First-principles data

1. HfMoN2 in P-6m2, neutral Hf vacancy, 32-atom cell: GGA-PBEsol density of states within about 0.4 eV of the Fermi level 0.345 states/eV per atom
2. Sn₃GaZn₄Sr₂ in P-4m2: r2SCAN+D3(BJ)-ATM density of states within about 0.4 eV of the Fermi level 0.237 states/eV per atom
3. Ga₂CuIr₂MnTi₂ in P-4m2, neutral Ir_Cu, 32 atoms/cell: SCAN+rVV10 density of states within about 0.4 eV of the Fermi level 0.340 states/eV per atom
4. InPtV₆ in Pm-3, Au_Pt, 1-in-4 replacement: r2SCAN meta-GGA density of states within about 0.4 eV of the Fermi level 1.197 states/eV per atom
5. Bi₂La₆AsTe₃ in P-1, neutral v_La (next to 1 As, 2 Bi and 3 Te), 36 atoms/cell: r2SCAN+SOC density of states within about 0.4 eV of the Fermi level 0.396 states/eV per atom
6. Ir₄YCa in F-43m, Sr_Y, 1-in-4 replacement: r2SCAN+SOC density of states within about 0.4 eV of the Fermi level 0.773 states/eV per atom
7. LaRh6Ge4 in P-6m2, Si substituting for Ge (9-fold site), 8.33% Si: r2SCAN meta-GGA density of states within about 0.4 eV of the Fermi level 0.390 states/eV per atom
8. CuAu-type IrNb, In_Nb, 1-in-16 replacement: HSE06 hybrid DFT density of states within about 0.4 eV of the Fermi level 0.607 states/eV per atom
9. Zn₃Ti₃N in Fd-3m, B_N, 1-in-4 replacement: GGA-PBEsol density of states within about 0.4 eV of the Fermi level 0.723 states/eV per atom
10. MoTaS₂Se₂ in P2/m: r2SCAN+SOC density of states within about 0.4 eV of the Fermi level 0.457 states/eV per atom
11. Cu₃La₂Ge in Fmmm, neutral v_La (next to 8 Cu and 4 Ge), 36 atoms/cell: r2SCAN meta-GGA density of states within about 0.4 eV of the Fermi level 0.598 states/eV per atom
12. CoIrMn₂Ti₂Ge₂ in P-4m2, Fe_Co, 1-in-4 replacement: r2SCAN+rVV10 density of states within about 0.4 eV of the Fermi level 0.474 states/eV per atom
13. Y₄Se₃S in Pm-3m, neutral v_Se, 32 atoms/cell: r2SCAN meta-GGA density of states within about 0.4 eV of the Fermi level 0.512 states/eV per atom
14. Al₃Ir in P6₃/mmc: optB86b-vdW density of states within about 0.4 eV of the Fermi level 0.226 states/eV per atom
15. Cu₄Ni₃Co in P-4m2, Fe_Co, 1-in-4 replacement: BEEF-vdW density of states within about 0.4 eV of the Fermi level 0.967 states/eV per atom, spin polarisation near the Fermi level -52.89 %, net spin moment of the cell 12.07 μB, largest spin moment on one atom 2.843 μB
16. TiScMgS₄ in Imma, F_S (next to 1 Mg, 1 Sc and 2 Ti), 6.25% F doping: GGA-PBEsol density of states within about 0.4 eV of the Fermi level 0.414 states/eV per atom, spin polarisation near the Fermi level 16.49 %, net spin moment of the cell 2.763 μB, largest spin moment on one atom 0.601 μB